DFT results

CoAu₅Zn₆ (C2/m) / r2SCAN meta-GGA / V/N: 15.1 Å^3/atom
Nb₂Mn₃Fe (C2) / r2SCAN meta-GGA / C44: 81.2 GPa / C55: 95.9 GPa / C66: 89.5 GPa / C15: -3.7 GPa / C25: 13.1 GPa / C35: -12.7 GPa
Zr₂AsSe₆ (C2/m) / r2SCAN+rVV10 / resistivity–mean free path product along the worst axis: 86.1 ×10⁻¹⁶ Ω m²
Li₇NpO₆ (R3) / r2SCAN+U / theoretical band gap: 1.93 eV